r²SCAN+rVV10//rev-vdW-DF2 predicts that the reaction CH3CH2I* → CH2CH2I* + H* on Ru(0001) precovered with 1.3 dmbd per nm² (1.59 nm² cell, dmbd: 2,3-dimethylbutadiene) (remark: the same calculation in rev-vdW-DF2 missed its lab check on clean surfaces' barriers; a reactant or product has no intact minimum; the clean surface's cell may differ in width; the clean surface's value is doubtful; further bonds break past the saddle) has a change in apparent activation energy relative to the clean surface, both measured from the gas phase of 0.23 eV.
r²SCAN+rVV10//rev-vdW-DF2 gives the O₂* → 2O* step on Rh(111) precovered with hexafluoroacetylacetonate (hfac) at 1.3 per nm² (1.57 nm² cell, hfac: hexafluoroacetylacetonate) (remark: the same calculation in rev-vdW-DF2 missed its lab check on clean surfaces' barriers; the slab's lower magnetic state isn't used; the clean surface's cell may differ in width) a change in apparent activation energy relative to the clean surface, both measured from the gas phase of 0.06 eV.
optB88-vdW//rev-vdW-DF2 gives HCOOH* + I* → HCOO* + HI* on Mo(321) predosed to 5.4 I per nm² (slab area 1.11 × 10⁻¹⁴ cm² per cell) (remark: the same calculation in rev-vdW-DF2 missed its lab check on clean surfaces' barriers; the layer rearranges into a higher form than its reference, and a lower one may exist; the path's real top is probably higher; only an estimate, as no saddle converged; it binds differently on the clean surface) a change in apparent activation energy relative to the clean surface, both measured from the gas phase of 2.07 eV.
RPBE//rev-vdW-DF2 gives the reaction Ru(Me-amd)2(CO)2* → Ru(Me-amd)2(CO)* + CO* on Al-terminated RuAl(100) precovered with 22.3 Ru per nm² (1.61 nm² cell, Me-amd: N,N'-dimethylacetamidinate) (remark: the program warned about an electronic state; the search may have missed a lower arrangement of the layer; it binds differently on the clean surface) a change in apparent activation energy relative to the clean surface, both measured from the gas phase of -3.61 eV.
r²SCAN+rVV10//rev-vdW-DF2 gives the reaction Ni(acac)2* → Ni(CH3C(O)CHC(CH2)O)(acac)* + H* on Ni/Si-terminated NiSi(111) precovered with 1.3 acac per nm² (1.54 nm² cell, acac: acetylacetonate) (remark: the same calculation in rev-vdW-DF2 missed its lab check on clean surfaces' barriers; it binds differently on the clean surface) a change in apparent activation energy relative to the clean surface, both measured from the gas phase of 1.62 eV.
r²SCAN+rVV10//rev-vdW-DF2 gives the dissociation of adsorbed SiH₃N(CH₃)₂ into adsorbed N(CH₃)₂ and SiH₃ on Si-terminated NiSi₂(111) with 8.7 preadsorbed Cl atoms per nm² (slab area 1.15 × 10⁻¹⁴ cm² per cell) (remark: the same calculation in rev-vdW-DF2 missed its lab check on clean surfaces' barriers; the surface itself rearranges; it binds differently on the clean surface; the clean surface's value is doubtful) a change in apparent activation energy relative to the clean surface, both measured from the gas phase of 3.68 eV.
optB88-vdW//rev-vdW-DF2 gives MoOCl₄(ads) → MoOCl₃(ads) + Cl(ads) on MoSi₂(112) (tetragonal, Si termination, I precoverage 5.6 nm⁻²) (slab area 1.24 × 10⁻¹⁴ cm² per cell) (remark: the same calculation in rev-vdW-DF2 missed its lab check on clean surfaces' barriers; the surface itself rearranges; the layer rearranges into a higher form than its reference, and a lower one may exist; the search may have missed a lower arrangement of the layer; it binds differently on the clean surface) a change in apparent activation energy relative to the clean surface, both measured from the gas phase of 1.52 eV.
optB88-vdW//rev-vdW-DF2 predicts that the reaction SiH₂I₂* → SiH₂I* + I* on Si-terminated CoSi₂(111) precovered with 0.7 iPr-dad per nm² (1.49 nm² cell, iPr-dad: 1,4-diisopropyl-1,4-diazabutadiene) (remark: the same calculation in rev-vdW-DF2 missed its lab check on clean surfaces' barriers; DFT didn't follow the whole path; the clean surface's cell may differ in width) has a change in apparent activation energy relative to the clean surface, both measured from the gas phase of -0.03 eV.
rev-vdW-DF2 predicts that the elementary step Si₂H₆(ads) + Cl(ads) → SiH₃SiH₂(ads) + HCl(ads) on Si-terminated TaSi₂(101̄2) at a precoverage of 9.2 Cl nm⁻² (slab area 1.53 × 10⁻¹⁴ cm² per cell) (remark: this method missed its lab check on clean surfaces' barriers; the layer has a lower arrangement that the search missed; the barrier may be too high, as the path starts above the reactants' lowest state; the surface itself rearranges; may include a further rebuilding of the surface; the layer is metastable; the clean surface was searched harder than the layer; it binds differently on the clean surface) has a change in apparent activation energy relative to the clean surface, both measured from the gas phase of 2.94 eV.
optB88-vdW//rev-vdW-DF2 gives the surface reaction SiH₃N(CH₃)₂_ad → SiH₂N(CH₃)₂_ad + H_ad on Si-precovered, Si-terminated C54-TiSi₂(111) (8.8 Si_ad nm⁻²) (slab area 1.36 × 10⁻¹⁴ cm² per cell) (remark: the same calculation in rev-vdW-DF2 missed its lab check on clean surfaces' barriers; it binds differently on the clean surface) a change in apparent activation energy relative to the clean surface, both measured from the gas phase of 0.79 eV.
r²SCAN+rVV10//rev-vdW-DF2 gives the reaction AlH3(N(CH3)3)* → AlH3* + N(CH3)3* on Al/Ni-terminated NiAl(110) precovered with 1.2 iPr-dad per nm² (1.64 nm² cell, iPr-dad: 1,4-diisopropyl-1,4-diazabutadiene) (remark: the same calculation in rev-vdW-DF2 missed its lab check on clean surfaces' barriers; the barrier may be too high, as the path starts above the reactants' lowest state; the clean surface's cell may differ in width; the clean surface's value is doubtful) a change in apparent activation energy relative to the clean surface, both measured from the gas phase of 0.16 eV.
RPBE//rev-vdW-DF2 gives RuF₅(ad) → RuF₄(ad) + F(ad) on RuSi(110) (CsCl prototype, Ru/Si-terminated) with Ru precoverage 16.5 nm⁻² (slab area 0.97 × 10⁻¹⁴ cm² per cell) (remark: the clean surface's value is doubtful) a change in apparent activation energy relative to the clean surface, both measured from the gas phase of -1.39 eV.
r²SCAN+rVV10//rev-vdW-DF2 gives the reaction IrCp(CO)2* + O* → Ir(cyclo[CCHCHCHCH])(CO)2* + OH* on Ir(111) precovered with 5.0 O per nm² (slab area 1.61 × 10⁻¹⁴ cm² per cell) (remark: the same calculation in rev-vdW-DF2 missed its lab check on clean surfaces' barriers; the clean surface's cell may differ in width) a change in apparent activation energy relative to the clean surface, both measured from the gas phase of 0.71 eV.
rev-vdW-DF2 predicts that CoH(PF₃)₄* → Co(PF₃)₄* + H* on Co/Si-terminated CoSi(100) with 2.6 preadsorbed N(CH₃)₂ per nm² (slab area 1.56 × 10⁻¹⁴ cm² per cell) (remark: this method missed its lab check on clean surfaces' barriers; the clean surface's value is doubtful) has a change in apparent activation energy relative to the clean surface, both measured from the gas phase of 0.32 eV.
r²SCAN+rVV10//rev-vdW-DF2 predicts that the dissociation of adsorbed Al(CH₃)₂Cl into adsorbed Al(CH₃)Cl and CH₃ on Al-terminated Al₃Ta(110) with 15.1 preadsorbed F atoms per nm² (slab area 1.4 × 10⁻¹⁴ cm² per cell) (remark: the same calculation in rev-vdW-DF2 missed its lab check on clean surfaces' barriers; the layer has a lower arrangement that the search missed; the saddle has no imaginary mode on a rigid slab; the surface itself rearranges; counts from the reactant's rearranged layer; the search may have missed a lower arrangement of the layer; may include a further rebuilding of the surface; it binds differently on the clean surface; the clean surface's value is doubtful) has a change in apparent activation energy relative to the clean surface, both measured from the gas phase of 1.10 eV.
optB88-vdW//rev-vdW-DF2 predicts that the elementary step SiH₃Cl* → SiH₃* + Cl* on the Si termination of Mo₃Si(110) at 17.0 nm⁻² O precoverage (slab area 1.35 × 10⁻¹⁴ cm² per cell) (remark: the same calculation in rev-vdW-DF2 missed its lab check on clean surfaces' barriers; the layer has a lower arrangement that the search missed; the barrier may be too high, as the path starts above the reactants' lowest state; the surface itself rearranges; counts from the reactant's rearranged layer; the top may be too high, as its layer is in a higher form than the reactant's; the search may have missed a lower arrangement of the layer; may include a further rebuilding of the surface; it binds differently on the clean surface) has a change in apparent activation energy relative to the clean surface, both measured from the gas phase of 3.64 eV.